## Ir in Fm$\bar{3}$m, N atom adsorption on the (111) surface, N adsorbed at the close-packed B step (triangular microfacet) of unreconstructed stepped (332) with 12.5 Å wide terraces, coordinated to 2 edge Ir, one adsorbate every 8.1 Å along the step
GGA-PBEsol results
height h above the ideal (unrelaxed) step edge: 0.99 Å
lateral position relative to the bulk-terminated step edge (lower-terrace side positive): 0.49 Å
shortest N-Ir interatomic distance: 1.85 Å

## Rh in Fm$\bar{3}$m, Ag impurity on the (111) surface, Ag dopant occupying a step-edge Rh lattice site, one dopant per 8.0 Å step length, non-reconstructed (332) vicinal slab, 12.3 Å terraces, close-packed B-step with a triangular microfacet
GGA-PBEsol results
height h above the ideal (unrelaxed) step edge: 0.14 Å
lateral position relative to the bulk-terminated step edge (lower-terrace side positive): 0.06 Å
shortest Ag-Rh interatomic distance: 2.74 Å